{"formula": "zinc blende AlN with Sc on 37.5% of the cation sites", "case": "stress-free, one quasi-random Al30Sc18N48 cell", "xc": "r2SCAN+rVV10", "remark": "not checked against measurements", "energy relative to the wurtzite phase [meV per formula unit]": 108.0}
{"formula": "gaseous TeH(iPr)", "case": "name: hydrido(isopropyl)tellurium", "xc": "PBE0-D3(BJ)//ωB97X-D3(BJ)", "remark": "not checked against measurements", "vertical ionization energy [eV]": 8.07, "adiabatic ionization energy [eV]": 8.02, "adiabatic electron affinity (the anion is in loosely held pieces) [eV]": 0.18, "anion vertical detachment energy (the anion is in loosely held pieces) [eV]": 2.09}
{"formula": "Ni/Si-terminated NiSi(111) with one Si atom 0.3 Å below the surface replaced by H", "case": "axes b < a < c, H sits at the side of the vacancy, whose formation is included", "xc": "rev-vdW-DF2", "remark": "this method missed its lab check on pure metals", "substitution energy (H taken from gaseous ½ H2, Si returned to solid Si) [eV]": 1.00, "segregation energy (from the like site 4.9 Å deep, negative if this site is favored) [eV]": -0.67}
{"formula": "V_O near the interface of amorphous HfO2 deposited on monolayer MoS2", "case": "2.1 Å from interface 1 on the amorphous HfO2 side, site bound to 3 Hf, Fermi energy at the valence band edge of the MoS2 monolayer, chemical potential from molecular O2", "xc": "r2SCAN+rVV10", "remark": "one site in one model; a lower structure may be missing; not checked against measurements", "formation energy (charge +2) [eV]": 0.60}
{"formula": "the reaction cyclo[CH2CH2CH2CH2CH]* → cyclo[CH2CH2CH2CHCH]* + H* on Ir(111)", "xc": "r2SCAN+rVV10//rev-vdW-DF2", "remark": "the same calculation in rev-vdW-DF2 missed its lab check", "activation barrier from the adsorbed reactant [eV]": 0.27}
{"formula": "the reaction Al(N(CH3)2)2* + ScCl3* → Al(N(CH3)2)2Cl* + ScCl2* on Al/Sc-terminated Al3Sc(111)", "xc": "RPBE//rev-vdW-DF2", "remark": "this method puts whole depositions too far uphill", "reaction energy (each species adsorbed separately) [eV]": 0.85}
{"formula": "the reaction Al(CH3)ClF* → Al(CH3)F* + Cl* on Al/Rh-terminated RhAl(110)", "xc": "harmonic transition-state theory on optB88-vdW//rev-vdW-DF2", "remark": "the same calculation in rev-vdW-DF2 missed its lab check on barriers", "log10 of the forward rate constant in s⁻¹ (200 °C)": 10.6, "log10 of the forward rate constant in s⁻¹ (300 °C)": 10.9, "log10 of the forward rate constant in s⁻¹ (400 °C)": 11.2, "log10 of the backward rate constant in s⁻¹ (300 °C, per site at unit coverages)": 10.5, "log10 of the reaction probability per collision from the gas (300 °C)": 0.0}
{"formula": "bare Rh(111) slab", "case": "surface Rh atom (bonded to 9 Rh, and to C of the adsorbate; 0.1 Å above the adsorbate-free surface's top heavy atom) beside reacted MgCp2 (split into C5H5Mg (on Rh) and C5H5 (on Rh)), θ = 1.01 nm⁻²", "xc": "RPBE ΔSCF on r2SCAN+rVV10 geometries", "remark": "its lab check passed, but had no case like this; other products may be lower", "core-level Rh 3d5/2 binding energy (from the Fermi level, calibrated to one measured line) [eV]": 307.01, "core-level Rh 3d5/2 binding-energy shift (relative to the substrate's own line) [eV]": -0.21}
{"formula": "gaseous Mo(CO)(NO)", "case": "name: carbonyl(nitrosyl)molybdenum", "xc": "B2GP-PLYP-D3(BJ)//ωB97X-D3(BJ)", "remark": "not checked against measurements; the double hybrid and the other functionals disagree; spin-contaminated; not a one-electron transition, so may not be a spectrum's first strong band", "anion vertical detachment energy [eV]": 1.96}
{"formula": "a free-standing (110) film of 2 cation layers cut from tetragonal (P42/nmc) HfO2", "case": "indexed on a 3.6 × 3.6 × 5.2 Å cell, bare, held to its symmetry", "xc": "r2SCAN+rVV10", "remark": "not checked against measurements; keeps its phase only while its symmetry is held; the k-mesh can miss a band edge", "ionisation energy (mean of both faces) [eV]": 6.15, "electron affinity (mean of both faces) [eV]": 3.88, "calculated band gap (counting any surface states) [eV]": 2.28}
{"formula": "amorphous In-Ga-Zn oxide (In:Ga:Zn = 1:1:4)", "case": "In atom (bonded to 5 O at 2.06 to 2.53 Å), defect-free, quenched sample 4", "xc": "LAK on r2SCAN geometries", "remark": "such values missed their lab check, which had only other elements; a learned potential made the glass", "quadrupole coupling C_Q of ¹¹⁵In [MHz]": 207}
{"formula": "Al(acac)Cl* → AlCl* + acac* on the Al/Ir-terminated IrAl(110) surface", "case": "acac: acetylacetonate", "xc": "rev-vdW-DF2", "remark": "DFT didn't follow the whole path", "Al-O distance in the transition state (breaking bond) [Å]": 2.68, "magnitude of the transition state's imaginary frequency (rigid slab) [cm-1]": 144, "net Bader charge on the adsorbate in the transition state [e]": -0.18, "zero-point correction to the forward barrier [eV]": -0.06}
{"formula": "zircon (ZrSiO4)", "case": "fluorine–hydrogen defect pair (F(O)–H(i)), charge -1, C1 symmetry, local vibrational mode: the 2nd highest of 4, a bend or wag of H across its bond to Si", "xc": "r²SCAN", "remark": "a nearby empty level may soften the modes too much", "harmonic wavenumber [cm-1]": 1344, "harmonic wavenumber (¹⁸O in place of ¹⁶O at a nearby O) [cm-1]": 1343}
{"formula": "interstitial hydrogen in amorphous indium gallium zinc oxide (In:Ga:Zn = 1:1:2)", "case": "independent structural model 5 with 162 atoms", "xc": "r2SCAN + transition-state theory", "remark": "a learned potential made the glass; the activation energy is too high, to judge by measurements", "activation energy of the defect's diffusivity (charge +1, 100 to 400 °C) [eV]": 1.28, "log10 of the diffusivity's Arrhenius prefactor in cm²/s (charge +1, 100 to 400 °C)": -1.4}
{"formula": "pyridine adsorbed on β-Si3N4(0001) with 6.0 F and 6.0 NH per nm²", "case": "undissociated, 0.67 molecules/nm²", "xc": "RPBE-D3//r2SCAN+rVV10", "remark": "not checked against measurements", "adsorption energy (negative if bound) [eV]": -0.47}
{"formula": "wurtzite InN", "case": "tantalum dopant on an indium site (TaIn)", "xc": "DD-RSH-CAM + a hydrogenic model with r2SCAN's band mass", "remark": "an unsure finite-size correction; spin-orbit coupling matters here, and is left out; less sure for a partly filled d or f shell; this method missed its lab check", "transition level above valence band (+2/+1) [eV]": 0.66, "transition level below conduction band (+2/+1) [eV]": 0.02, "transition level above valence band (+1/0) [eV]": 0.68, "transition level below conduction band (+1/0) [eV]": 0.00}